Al2SeS, sheet, +2% biaxial strain in its plane
functional: revPBE
elastic strain energy: 6.022 meV per atom
mean in-plane stress (σ_xx + σ_yy)/2 (negative in compression): 1.728 N/m

Cu2 Ir1 (I4/mmm), biaxial ε_∥ = -0.5%, (110) plane
functional: CHGNet 0.3.0 (machine-learned potential)
elastic strain energy: 0.294 meV per atom
average in-plane stress (tensile positive): -0.751 GPa

Co5Pd2 (C2/m), +1.5% biaxial strain in the (100) plane
functional: MACE-MPA-0 (machine-learned potential)
elastic strain energy: 5.284 meV per atom
average in-plane stress (tensile positive): 4.404 GPa

cubic strontium disilicide, biaxial ε_∥ = +0.75%, (001) plane
functional: PBEsol
elastic strain energy: 0.532 meV per atom
average in-plane stress (tensile positive): 0.583 GPa

C1 Hf3 N2 (C2/m), -3% (001) biaxial strain, out-of-plane dimension fixed
functional: PET-MAD-S 1.6 (machine-learned potential)
elastic strain energy: 43.96 meV per atom
average in-plane stress (tensile positive): -21.79 GPa

Cd1 K1 Sb1 (P4/nmm), biaxial ε_∥ = +3%, (001) plane
functional: PBEsol
remark: doubtful
elastic strain energy: 7.981 meV per atom

O3 Pb1 Rb2 (Cmcm), -0.8% uniaxial strain parallel to [100]
functional: SevenNet-0 (machine-learned potential)
elastic strain energy: 0.242 meV per atom
uniaxial stress σ (positive in tension): -0.454 GPa

zinc(II) oxide (ZnO), +2% uniaxial strain parallel to [0001]
functional: PET-OMAD-S (machine-learned potential)
elastic strain energy: 1.976 meV per atom
uniaxial stress σ (positive in tension): 2.799 GPa

ZrSiS (P4/nmm), -1.2% biaxial strain in the (001) plane
functional: PBEsol
elastic strain energy: 5.071 meV per atom
average in-plane stress (tensile positive): -3.864 GPa

Co3 Ge1 Ru1 Si3 (R3), biaxial ε_∥ = -0.75%, (0001) plane
functional: PET-OMat-S (machine-learned potential)
elastic strain energy: 1.466 meV per atom
average in-plane stress (tensile positive): -2.653 GPa

AlOCl (Pmmn), -2% uniaxial strain along [100]
functional: PBE+D3
elastic strain energy: 3.501 meV per atom
uniaxial stress σ (positive in tension): -3.785 GPa

C4 Nb3 Ta3 Ti2 (P3m1), -1.5% uniaxial strain parallel to [0001]
functional: PBEsol
elastic strain energy: 3.520 meV per atom
uniaxial stress σ (positive in tension): -5.852 GPa

Co1 Fe2 Ni1 Pd2 (Amm2), uniaxial ε_[010] = +3%, ε_⊥ = 0
functional: EAM (force field)
elastic strain energy: 6.984 meV per atom
uniaxial stress σ (positive in tension): 5.790 GPa

WMo3 (P2/m), +1.5% biaxial strain in the (001) plane, other dimensions held
functional: EAM (force field)
elastic strain energy: 14.14 meV per atom
average in-plane stress (tensile positive): 9.276 GPa

Sb2 Se1 Te2, atomically thin sheet, biaxially strained in plane by +4.8%
functional: PW91
elastic strain energy: 32.60 meV per atom
mean in-plane stress (σ_xx + σ_yy)/2 (negative in compression): 3.211 N/m

Ge4 Ni3 Pt1 (Pmc2_1), +3% uniaxial strain parallel to [100]
functional: SevenNet-0 (machine-learned potential)
elastic strain energy: 2.023 meV per atom
uniaxial stress σ (positive in tension): 1.645 GPa

ordered Ba0.5Sr0.5O (R-3m), under +2.25% shear between [0001] and [11-20]
functional: PET-MAD-S 1.6 (machine-learned potential)
elastic strain energy: 1.620 meV per atom
stress in shear: 1.181 GPa

In2AlAsSb2 (Pm), -0.5% biaxial strain in the (010) plane
functional: CHGNet 0.3.0 (machine-learned potential)
elastic strain energy: 0.214 meV per atom
average in-plane stress (tensile positive): -0.129 GPa

zinc-blende gallium bismuthide, uniaxial ε_[110] = +1%, ε_⊥ = 0
functional: PET-OMAD-S (machine-learned potential)
elastic strain energy: 0.586 meV per atom
uniaxial stress σ (positive in tension): 0.589 GPa

ordered PdSi0.25Ge0.75 (I4mm), -2.4% uniaxial strain parallel to [100]
functional: MACE-MPA-0 (machine-learned potential)
elastic strain energy: 4.029 meV per atom
uniaxial stress σ (positive in tension): -3.518 GPa

ordered Mg0.25Zn0.75O (Pm), under +1.5% shear between [001] and [100]
functional: CHGNet 0.3.0 (machine-learned potential)
elastic strain energy: 0.289 meV per atom
stress in shear: 0.487 GPa

indium(III) arsenide (InAs), +1% uniaxial strain parallel to [111]
functional: PBE
elastic strain energy: 0.731 meV per atom
uniaxial stress σ (positive in tension): 0.797 GPa

Mn2Cu2GeSb (Pmm2), +2% biaxial strain in the (100) plane, other dimensions held
functional: PET-OMat-S (machine-learned potential)
elastic strain energy: 6.653 meV per atom
average in-plane stress (tensile positive): 3.312 GPa

Co3Ni2Si10 (C2/m), +2% uniaxial strain along [001]
functional: PET-OMat-S (machine-learned potential)
elastic strain energy: 2.418 meV per atom
uniaxial stress σ (positive in tension): 2.899 GPa